Computed values

Compound	Symmetry	Method	Net magnetic moment [μB per atom]
cubic intermetallic PtCuBe$_{2}$	Fm$\bar{3}$m, #225	MS2	0.00